Simulation summary

At the SevenNet-0 (machine-learned potential) level, InAl5NAs5 [P3m1] shows a lowest optical phonon at the zone centre (negative if imaginary) of -156.9 cm⁻¹.

According to HSE06+D3, PbZnTe2 [R3m] has a lowest optical phonon at the zone centre (negative if imaginary) of 19.59 cm⁻¹.

At the SevenNet-0 (machine-learned potential) level, Zr5CrN6 [C2/m] (remark: not the ground state) shows a lowest optical phonon at the zone centre (negative if imaginary) of 75.29 cm⁻¹.

At the rVV10 level, COTe [R3m] (+2% uniaxial strain along [11-20], other dimensions held) (remark: doubtful: the differences between the cells may be largely numerical noise or rounding) shows a lowest optical phonon at the zone centre (negative if imaginary) of 77.61 cm⁻¹.

At the PET-MAD-S 1.6+D3(BJ) (machine-learned potential) level, BaAt2 [P-3m1] shows a lowest optical phonon at the zone centre (negative if imaginary) of 43.60 cm⁻¹.

At the MACE-MPA-0 (machine-learned potential) level, Be2Hg3S4Se [Imm2] shows a lowest optical phonon at the zone centre (negative if imaginary) of 11.75 cm⁻¹.

According to DFT-PBEsol, HfTi2Cu [P4/mmm] has a lowest optical phonon at the zone centre (negative if imaginary) of 110.1 cm⁻¹.

At the PET-OMAD-S (machine-learned potential) level, ZnWS4 [P2/c] shows a lowest optical phonon at the zone centre (negative if imaginary) of 30.38 cm⁻¹.

At the CHGNet 0.3.0 (machine-learned potential) level, RuFeO3 [R3c] (remark: doubtful: it relaxed to a cell whose proportions differ from the given one's by over 8%) shows a lowest optical phonon at the zone centre (negative if imaginary) of 121.7 cm⁻¹.

At the rVV10 level, C10Cl4N4S4 [P21/c] shows a lowest optical phonon at the zone centre (negative if imaginary) of 32.06 cm⁻¹.

According to PET-MAD-S 1.6 (machine-learned potential), SrTiH4 [R-3m] has a lowest optical phonon at the zone centre (negative if imaginary) of 145.4 cm⁻¹.

At the DFT-PBEsol level, MgCd3Se3Te [Amm2] shows a lowest optical phonon at the zone centre (negative if imaginary) of 24.90 cm⁻¹.

According to PET-OMat-S (machine-learned potential), YInAl2N4 [C2/m] has a lowest optical phonon at the zone centre (negative if imaginary) of 136.1 cm⁻¹.

At the SevenNet-l3i5+D3(BJ) (machine-learned potential) level, C2H2Cl4 [P21/c] shows a lowest optical phonon at the zone centre (negative if imaginary) of 17.55 cm⁻¹.

According to PET-OMat-S (machine-learned potential), Co2Al2Sn [P-3m1] has a lowest optical phonon at the zone centre (negative if imaginary) of 131.3 cm⁻¹.

At the MACE-MPA-0 (machine-learned potential) level, CoSbTe [Pmn21] shows a lowest optical phonon at the zone centre (negative if imaginary) of 90.73 cm⁻¹.